1. La4Zn3Sn (space group R-3m): DFT (r2SCAN) heat of formation -0.46 eV atom⁻¹
2. monoclinic SnIn11Ba (space group C2/m): DFT (r2SCAN) heat of formation -0.13 eV atom⁻¹
3. Y4InSnN (space group Cmcm): DFT (r2SCAN) heat of formation -1.07 eV atom⁻¹
4. tetragonal Sn2Pt9Hf (space group P4/mmm): DFT (r2SCAN) heat of formation -0.66 eV atom⁻¹
5. tetragonal AuPtMg2La (space group I4mm): DFT (r2SCAN) heat of formation -0.84 eV atom⁻¹
6. hexagonal Al3ScY5 (space group P-62m): DFT (r2SCAN) heat of formation -0.32 eV atom⁻¹
7. monoclinic Mo2Nb5Ti5 (space group C2/m): DFT (r2SCAN) heat of formation 0.00 eV atom⁻¹
8. trigonal LiCsTeBr6 (space group P312): r2SCAN+rVV10 heat of formation -1.06 eV atom⁻¹
9. PtInGe (space group C2/m): DFT (r2SCAN) heat of formation -0.43 eV atom⁻¹
10. RbZr2(AsO4)3 (space group R-3c): DFT (r2SCAN) heat of formation -2.29 eV atom⁻¹
11. tetragonal CuHfY (space group I4/mmm): DFT (r2SCAN) heat of formation -0.09 eV atom⁻¹
12. monoclinic C9H10BrNO (space group Cc): r2SCAN+rVV10 heat of formation -0.11 eV atom⁻¹
13. trigonal SnScNaBr6 (space group P-31c): r2SCAN+rVV10 heat of formation -1.51 eV atom⁻¹
14. tetragonal ZnAgSrGe2 (space group I-4m2): DFT (r2SCAN) heat of formation -0.40 eV atom⁻¹
15. monoclinic C14H13NO4 (space group Pc): r2SCAN+rVV10 heat of formation -0.27 eV atom⁻¹
16. CaHf2Pd3 (space group P4/mmm): DFT (r2SCAN) heat of formation -0.68 eV atom⁻¹
17. tetragonal W4VNb (space group P4/mmm): DFT (r2SCAN) heat of formation -0.07 eV atom⁻¹
18. trigonal PuMgRbBr6 (space group P-31c): r2SCAN+rVV10 heat of formation -1.85 eV atom⁻¹
19. tetragonal Sn2ZnCa (space group P4/mmm): DFT (r2SCAN) heat of formation -0.28 eV atom⁻¹
20. trigonal Ta2AgS4 (space group P3m1): r2SCAN+rVV10 heat of formation -1.03 eV atom⁻¹
21. orthorhombic ZnAu2Zr (space group Pmmn): DFT (r2SCAN) heat of formation -0.51 eV atom⁻¹
22. tetragonal ordered NpOBr0.5Cl0.5 (space group P4mm): DFT (r2SCAN) heat of formation -3.07 eV atom⁻¹
23. monoclinic AgAsSeS (space group Pm): DFT (r2SCAN) heat of formation -0.14 eV atom⁻¹
24. triclinic C7H9NO2S (space group P1): r2SCAN+rVV10 heat of formation -0.25 eV atom⁻¹
25. cubic Li6GeO4Br2 (space group F-43m): DFT (r2SCAN) heat of formation -2.00 eV atom⁻¹
26. triclinic C6H9N3S (space group P-1): r2SCAN+rVV10 heat of formation -0.07 eV atom⁻¹
27. rhombohedral NiZnLa2O6 (space group R-3): r2SCAN+U heat of formation -2.55 eV atom⁻¹
28. rhombohedral U3LiK3S8 (space group R-3m): r2SCAN+rVV10 heat of formation -1.71 eV atom⁻¹
29. tetragonal TiNaCs2OF5 (space group I4mm): DFT (r2SCAN) heat of formation -3.29 eV atom⁻¹
30. triclinic CsFePO4·6H2O (space group P1): r2SCAN+U heat of formation -1.45 eV atom⁻¹
31. Pb2MnI6 (space group P-31m): r2SCAN+U+rVV10 heat of formation -0.76 eV atom⁻¹
32. rhombohedral Rh12SrB6 (space group R-3m): DFT (r2SCAN) heat of formation -0.39 eV atom⁻¹